Formula	Case	Method	Remark	A_iso(¹³C) [MHz]	Axial component b of the carbon-13 hyperfine tensor (A∥ = a + 2b) [MHz]
4H-carborundum	Cl incorporated on the C sublattice paired with vanadium incorporated on the Si sublattice, 4H polytype, charge +2, spin 1, on the quasi-cubic site of C and the quasi-cubic site of Si, about C3v symmetry, nucleus: C with 3 Si at 1.84 to 1.85 Å and 1 V at 1.98 Å, 1.98 Å from the atom with the most spin, mean of 3 alike	r2SCAN on HSE06 geometries	in a test radical the isotropic part was over 25% off the all-electron value	-8.74	1.84